Within HSE06, ilmenite-type MgSnO₃ (element: H) is found to have a mean binding energy of H in the voids of -0.01 eV, a swelling on filling with H of 65.1 % and a theoretical band gap once filled with H of 1.68 eV.

ScTiN2 (Fd-3m) (element: H) was studied in r2SCAN, where its mean binding energy of H in the voids equals -0.82 eV and its swelling on filling with H equals 36.2 %.